Simulation summary

Within PET-OMAD-S (machine-learned potential), ScTi2PtN in I4/mcm is found to have a bulk modulus of 176 GPa. Within r2SCAN+D3(BJ), a Va_{Na} (q = 0) center (site 1 of 2) in NaMoO2 in P-1 (32-atom cell, μi = μi(pure element)) is found to have a formation enthalpy of 1.3 eV.